Q: What does rev-vdW-DF2 give for H atom adsorbed on Mo(110) at a SiCl precoverage of 7.1 nm⁻² (lateral cell area: 1.12 nm²) (remark: this method missed its lab check on clean surfaces)?
A: The formation energy (against H2(g)) is -0.23 eV and the change in adsorption energy from the clean surface (positive if weaker) is 0.47 eV.

Task: estimate the r2SCAN-D4//PBE0-D3(BJ) result for the gas-phase reaction La(NEt2)3 → LaH(NEt2)2 + EtN=CHMe (remark: not checked against measurements; the saddle lies below the separated products).
Answer: activation enthalpy at 298 K (one step) 93.6 kJ/mol

Q: What does scalar-relativistic MP2 give for an isolated pair of neutral Os and Pt atoms (lowest electronic state found, relative to the separate atoms) (remark: not checked against measurements)?
A: The interaction energy (0.45 Å apart) is 7773.2 eV, the interaction energy (0.5 Å apart) is 5431.4 eV and the interaction energy (1 Å apart) is 311.5 eV.

Q: What does r2SCAN+rVV10 give for SiH3 bound to hydroxylated monoclinic HfO2(-111), areal OH densities: terminal 2.3/nm², bridging 2.3/nm² (molecularly adsorbed at 0.76 per nm²)?
A: The shortest bond from adsorbate H to surface Hf is 2.15 Å, the shortest bond from adsorbate Si to surface O is 1.73 Å and the largest change in Si-H bond length on adsorption is 0.086 Å.

Q: What does rev-vdW-DF2//r2SCAN+rVV10 give for the etch step (*Si)2(*SiH)SiCl + HF(g) → (*Si)2SiClF + *SiH2 (HF breaking the Si-Si dimer bond) on H-terminated Si(100)-(2×1) (one H per dimer atom) (1.18 nm² slab model) (remark: r2SCAN+rVV10 missed its lab check on barriers)?
A: The activation barrier (from the adsorbed state) is 1.56 eV, the transition-state energy (relative to the separated reactants) is 1.24 eV and the reverse barrier is 2.40 eV.

Task: estimate the optB88-vdW//r2SCAN+rVV10 result for the reaction O-H* + SiMe3(NMe2) → O-SiMe3* + HNMe2 (SiMe3(NMe2) = (dimethylamino)trimethylsilane) on amorphous MoO3, OH coverage 4.1 nm⁻² (native MoOx model) (slab cell with a surface area of 1.46 nm²) (remark: r2SCAN+rVV10 missed its lab check on barriers; from a constrained structure, not a true saddle; one patch of a glass that a learned potential made).
Answer: transition-state energy (relative to the separated reactants) -0.69 eV

Q: What does ωB97X-D3(BJ) give for the transition state of the gas-phase silylation Ir(Me-amd)(CO)2 + SiH4 → Ir(SiH3)(CO)2 + HMe-amd (singlet path, step 2 of 2; HMe-amd: N,N'-dimethylacetamidine, Me-amd: N,N'-dimethylacetamidinate)?
A: The magnitude of the imaginary frequency is 700 cm-1, the Ir-H distance (additional bond between the two reactants) is 1.72 Å, the Ir-H Mayer bond order (additional bond between the two reactants) is 0.47 and the total Hirshfeld charge on the first reactant's atoms is 0.04 e.

Task: estimate the HSE result for Pb_Sn in free-standing monolayer 1T-SnS2 (remark: such sites, shapes and spins missed their lab check).
Answer: net spin moment (charge +2) 0.0 μB, distance from the Pb atom to its nearest neighbour, S (charge +2) 2.53 Å, Bader charge of the Pb atom (charge +2) 1.32 e, net spin moment (charge +1) 1 μB, distance from the Pb atom to its nearest neighbour, S (charge +1) 2.69 Å and Bader charge of the Pb atom (charge +1) 1.16 e

Q: What does PBE0-D3(BJ)//ωB97X-D3(BJ) give for the dissociation of SbOF2 into SbOF and F in the gas phase (remark: not checked against measurements)?
A: The bond dissociation energy at 0 K is 3.05 eV.

Q: What does ωB97M-V//r2SCAN+rVV10 give for H2 adsorbed on hydroxylated monoclinic ZrO2(-111), with 4.5 bridging OH per nm², carrying the product of O-H* + MoO2Cl2 → O-MoO2Cl* + HCl (1.33 nm² cell) (remark: not checked against measurements; the precursor's own reaction is doubtful)?
A: The molecular adsorption energy (negative if bound) is -0.21 eV.

Q: What does r²SCAN give for substitutional Ag on the Nb site in amorphous NbN (mean value over the sites sampled) (remark: not checked against measurements; a learned potential made the glass; some hops differ from the host atom's; sites were chosen for an easy hop of the host's atom)?
A: The binding energy to a neighbouring Nb vacancy (positive if they attract) is 0.42 eV.

Q: What does scalar-relativistic r2SCAN give for a free pair of neutral calcium and lead atoms (state: lowest found, ratio: interaction energy / unscreened nuclear repulsion energy) (remark: not checked against measurements; lacks spin-orbit coupling, which matters here)?
A: The screening function (1 Å apart) is 0.00816, the screening function (1.1 Å apart) is 0.00607, the screening function (1.2 Å apart) is 0.00453, the screening function (1.3 Å apart) is 0.00338, the screening function (1.4 Å apart) is 0.00251 and the screening function (1.5 Å apart) is 0.00186.

Q: What does r2SCAN + spin-orbit coupling + Boltzmann transport with a constant mean free path give for GaNiY (Pnma) (r2SCAN-relaxed structure, b < a < c) (remark: not checked against measurements)?
A: The transverse orbital magnetoresistance Δρ/ρ (averaged over three axes, with field times mean free path at 100 T nm) is 3.0 %, the transverse orbital magnetoresistance Δρ/ρ (averaged over three axes, with field times mean free path at 1000 T nm) is 60 %, the longitudinal orbital magnetoresistance Δρ/ρ (averaged over three axes, with field times mean free path at 100 T nm) is 1.2 % and the longitudinal orbital magnetoresistance Δρ/ρ (averaged over three axes, with field times mean free path at 1000 T nm) is 22 %.

Q: What does HSE06//r2SCAN+rVV10 give for the removal of one surface atom as AlBr3(g) on rearranged form of amorphous Al2O3 with OH, after replacing 5.4 OH per nm² by Br (1.11 nm² cell) (remark: not checked against measurements; a rebuilt layer, which a real surface needn't reach; an upper bound; one patch of a glass that a learned potential made)?
A: The removal energy (at the easiest site found, with any ligands taken from the surface) is 4.14 eV.

Task: estimate the r²SCAN result for the point defect Cl(O) in ZrSiO4 (I4_1/amd).
Answer: distance from the Cl atom to its nearest neighbour, Si (charge +1) 2.05 Å, displacement of the Cl atom from the lattice site (charge +1) 0.36 Å, distance from the Cl atom to its nearest neighbour, Zr (charge -1) 2.36 Å and displacement of the Cl atom from the lattice site (charge -1) 0.24 Å

Task: estimate the r2SCAN+rVV10 result for the point defect Ag(i) in 2H-WS2 (P6_3/mmc).
Answer: Bader charge of the Ag atom (defect charge +1) 0.58 e and Bader charge of the Ag atom (defect charge 0) 0.50 e

Task: estimate the optB88-vdW on rev-vdW-DF2 geometries result for an ordered monolayer of the thiol C11H25NS (R-SH → RS* + H*, R = 11-aminoundecyl, H* on a surface anion) on clean Cu2O(111) (4.84 molecules per square nanometre, with 3 in the computational cell) (remark: not checked against measurements; a non-stoichiometric surface may be more stable; the molecules pull a cation off the surface, and may etch it).
Answer: reaction energy per molecule (from the uncoated surface and the gas, negative if favourable) -3.08 eV

Task: estimate the BEEF-vdW on rev-vdW-DF2 geometries result for an ordered monolayer of the carboxylic acid C13H10O2 (R-COOH → RCOO* + ½ H2, R = biphenyl-4-yl) on clean W(110) (4.04 molecules per square nanometre, with 2 in the computational cell) (remark: not checked against measurements).
Answer: reaction energy per molecule (from the uncoated surface and the gas, negative if favourable) -2.36 eV and work function of the uncoated surface 5.07 eV

Q: What does r²SCAN give for the point defect V(Hf) in ZrHfO4 (Pc) (polar orthorhombic phase, Hf and Zr in alternate (001) planes, charge -4, atom: Zr with 7 O at 1.96 to 2.43 Å, 3.6 Å from the defect)?
A: The Bader charge of Zr (ground state) is 2.63 e and the change in the Bader charge of Zr (from the perfect crystal) is -0.04 e.

Q: What does r2SCAN + T-matrix and Boltzmann transport give for interstitial F in β-Ga2O3 (C2/m) (charge -1, no free-carrier scattering, 1e20 defects/cm³) (remark: this method missed its lab check on dopants that give free carriers; the defect's scattering is probably a little low)?
A: The mean phonon-defect scattering rate (1.5 THz) is 1.4 ns⁻¹, the mean phonon-defect scattering rate (2 THz) is 6.5 ns⁻¹, the mean phonon-defect scattering rate (3 THz) is 36 ns⁻¹, the mean phonon-defect scattering rate (4 THz) is 85 ns⁻¹ and the mean phonon-defect scattering rate (6 THz) is 87 ns⁻¹.

Task: estimate the rev-vdW-DF2 result for cyclo[C(C(C)(CH))CHCHC(CH2)CHCH](ads) → cyclo[C(C(C)2)CHCHC(CH2)CHCH](ads) + H(ads) on Ru(0001) (remark: not checked against measurements).
Answer: reaction energy (each species adsorbed separately) -0.11 eV

Q: What does r²SCAN give for fluorine trapped by the nickel vacancy in Ni3Si (Pm-3m) (F with 1 Si and 2 Ni neighbors) (remark: rough, from a coarse k-mesh)?
A: The relaxation volume is 4.6 Å³.

Q: What does r²SCAN give for an In atom (bonded to 6 O; 3.86 Å from the defect) at an O vacancy holding two H (charge +2; as one H on metal and a hydroxyl; the missing O was bonded to 1 In, 1 Ga and 2 Zn; nearest metals Ga at 1.9 Å, Zn at 2.0 Å, Zn at 2.2 Å, In at 3.1 Å and Ga at 3.5 Å) in amorphous In-Ga-Zn oxide (In:Ga:Zn = 1:3:6) (remark: not checked against measurements; a learned potential made the glass; without the cell's charged background, about 0.2 eV higher per unit of positive charge; with the core hole its sign may differ)?
A: The initial-state In 1s binding-energy shift (relative to its element's mean in the defect-free film) is -0.07 eV and the initial-state In 1s binding-energy shift (relative to the same atom without the defect) is -0.07 eV.

Q: What does transition-state theory on r2SCAN+rVV10 give for the reaction O-TaCl4* + H2O → O-TaCl3(OH)* + HCl (co-reactant's ligand exchange; following O-H* + TaCl5 → O-TaCl4* + HCl; the grafted Ta is bonded to one O and one OH of the surface) on amorphous InGaZnO4 with 6.9 OH/nm² (lateral cell area of 1.16 nm²) (remark: this method missed its lab check on barriers; a higher saddle may lie on the way; one patch of a glass that a learned potential made; other bonds change too)?
A: The log10 of the rate constant of crossing the barrier in s⁻¹ (from the adsorbed state, 100 °C) is -3.5, the log10 of the rate constant of crossing the barrier in s⁻¹ (from the adsorbed state, 200 °C) is 0.3, the log10 of the rate constant of crossing the barrier in s⁻¹ (from the adsorbed state, 300 °C) is 2.8 and the log10 of the rate constant of crossing the barrier in s⁻¹ (from the adsorbed state, 400 °C) is 4.5.

Task: estimate the DD-PBE0 on HSE06 geometries result for interstitial H next to interstitial N in wurtzite AlN (P63mc) (charge -1, spin 1/2, about Cs symmetry, nucleus: N with 4 Al at 1.76 to 1.94 Å and 1 N at 2.00 Å, part of the defect and with the most spin) (remark: this charge is never the stable one).
Answer: isotropic ¹⁴N hyperfine coupling a 29.9 MHz, axial ¹⁴N hyperfine coupling b (A∥ = a + 2b) 32.4 MHz, quadrupole coupling eQVzz/h of ¹⁴N 3.45 MHz and net spin on the atom (in its Voronoi cell) 0.574 electrons

Task: estimate the rev-vdW-DF2//PBE0-D3(BJ) result for the gas-phase reaction Ni(CH2CHCH2)2 → Ni(CH2CHCH2) + CH2CHCH2 (remark: not checked against measurements).
Answer: reaction enthalpy at 298 K 355.7 kJ/mol

Task: estimate the B2GP-PLYP-D3(BJ)//ωB97X-D3(BJ) result for gaseous Ir(NMe2)2 (name: bis(dimethylamido)iridium) (remark: not checked against measurements; a ground state's spin is unsure).
Answer: adiabatic ionization energy 7.15 eV

Task: estimate the LAK + Boltzmann transport with a constant mean free path result for NiTaP2 (Pnma) (r2SCAN-relaxed structure, b < a < c) (remark: not checked against measurements).
Answer: transverse orbital magnetoresistance Δρ/ρ (averaged over three axes, with field times mean free path at 100 T nm) 1.9 %, transverse orbital magnetoresistance Δρ/ρ (averaged over three axes, with field times mean free path at 1000 T nm) 56 %, longitudinal orbital magnetoresistance Δρ/ρ (averaged over three axes, with field times mean free path at 100 T nm) 0.99 % and longitudinal orbital magnetoresistance Δρ/ρ (averaged over three axes, with field times mean free path at 1000 T nm) 25 %

Task: estimate the HSE06-D3(BJ)//r2SCAN+rVV10 result for the reaction Cl* + H* → HCl(g) (recombinative desorption) at the two atoms of one dimer (Ge-Cl and Ge-H) on otherwise clean Si0.75Ge0.25(001)(2×1) of an unrelaxed epilayer lattice-locked to silicon, −1.0% biaxial strain (lateral cell area of 2.36 nm²) (remark: r2SCAN+rVV10 missed its lab check on barriers; one random arrangement of the alloy).
Answer: activation barrier 1.66 eV, reverse barrier (from the adsorbed products) 0.11 eV and overall barrier (largest rise from any state to a later one, desorption included) 1.89 eV

Q: What does r²SCAN give for a Zn atom (bonded to 4 O; 3.86 Å from the defect) at an O vacancy holding two H (charge 0; as two H on metals; the missing O was bonded to 2 In and 2 Zn; nearest metals Zn at 2.1 Å, Zn at 2.2 Å, In at 2.2 Å, In at 2.5 Å and Zn at 3.5 Å) in a-InGaZnO (In:Ga:Zn = 1:1:2) (remark: such values missed their lab check; a learned potential made the glass)?
A: The quadrupole coupling C_Q of ⁶⁷Zn is 11.3 MHz and the field-gradient asymmetry η is 0.57.

Q: What does r2SCAN+rVV10 give for rock salt GaN with Mg on 4.17% of the cation sites and Nb on 2.08% of the cation sites (stress-free, one quasi-random Ga45Mg2NbN48 cell) (remark: not checked against measurements)?
A: The lattice constant a is 4.222 Å.

Q: What does r²SCAN give for hydrogen trapped by the nitrogen vacancy in WN (Pm-3m) (hydrogen absorbed from gaseous H2 at a site bordered by 4 W, counting the cost of creating the vacancy by moving one N to its elemental phase) (remark: not checked against measurements)?
A: The solution energy (without zero-point energy) is 2.05 eV and the solution energy (with zero-point energy) is 2.08 eV.